## monoclinic TiCd2O4 in C2/m
AM05 results
calculated VBM–CBM gap: 1.85 eV

## Mg2In2O5 in R3m
mBJ results
calculated VBM–CBM gap: 3.30 eV

## monoclinic Pd2Mn in C2/m
BEEF-vdW results
remark: not the ground state
calculated VBM–CBM gap: 0.00 eV

## rhombohedral Rb2FCl in R-3m
r2SCAN+rVV10 results
calculated VBM–CBM gap: 5.33 eV

## InPO4 in I-4
HSE12s results
calculated VBM–CBM gap: 5.62 eV
measured: InPO4 (orthorhombic, Cmcm): band gap 4.5 eV

## rhombohedral BeRb3KP2 in R3m
DFT-HSE06 results
calculated VBM–CBM gap: 1.63 eV

## tetragonal NiCoLaP2 in I-4m2, ε_biax = +1% in the (001) plane
HSE12 results
remark: doubtful: it relaxed to a cell whose proportions differ from the given one's by over 8%
calculated VBM–CBM gap: 0.00 eV

## tetragonal Al3PtLa in I4mm, at the lattice parameters of SrPtAl3
TPSS results
calculated VBM–CBM gap: 0.00 eV

## ZnSiAs2 in R3m, +2% biaxial strain in the (11-20) plane
DFT-HSE06 results
calculated VBM–CBM gap: 0.00 eV
measured: unstrained ZnSiAs2 (chalcopyrite, I-42d): band gap 1.74 eV (300 K)

## monoclinic AlCdSiN3 in P21, ε_biax = -3% in the (100) plane
HSEsol results
calculated VBM–CBM gap: 3.41 eV

## CrB-type CoY
DFT-PBEsol results
calculated VBM–CBM gap: 0.00 eV

## cubic ZrMgF6
SOGGA results
calculated VBM–CBM gap: 6.91 eV